MgPt7Sb2P2 [C2/m, No. 12], tin at the antimony position, 1 in 8 by HSE06 → ΔE_sub 0.07 eV
MnCoO4 [Imma, No. 74], (1 1 0) slab, 6.0 Å film by r²SCAN+rVV10 → magnetization M 0.89 μB/atom
CeSi [Pnma], (010) surface, 3.8 Å film by PBEsol → E_vac − E_F 2.83 eV
LaCu2P2 [P-3m1, No. 164], (11-20) slab, 7.9 Å film by LDA (remark: doubtful: it includes the strain energy of another functional's geometry) → γ_surf 1.07 J/m^2